Computed values

Q: What does transition-state theory on r2SCAN+rVV10 (no better than guessing on published processes) give for the initial uptake of HfCl4 after the inhibitor dichlorodimethylsilane (100 Pa; a full layer wherever it stays) on bare W(110) surface versus an amorphous Si3N4 surface with 4.3 NH2 per nm² and 4.3 NH per nm² (precursor pressure of 10 Pa) (remark: this method missed its lab check on sticking probabilities; first steps on ideal surfaces, not a film's selectivity; one patch of a glass that a learned potential made; the limits are for a further step that takes 1 s or no time; the slab has a lower form; this approach missed its lab check on selectivity; uptake on W(110) is rough)?
A: The log10 uptake-rate ratio, W(110) over Si3N4, at 150 °C (lower bound) is 6.1, the log10 uptake-rate ratio, W(110) over Si3N4, at 250 °C (lower bound) is 2.7, the log10 uptake-rate ratio, W(110) over Si3N4, at 350 °C (lower bound) is 0.5, the upper limit of log10 of the uptake rate on W(110) over that on Si3N4 at 150 °C is 14.4, the upper limit of log10 of the uptake rate on W(110) over that on Si3N4 at 250 °C is 12.9 and the upper limit of log10 of the uptake rate on W(110) over that on Si3N4 at 350 °C is 11.8.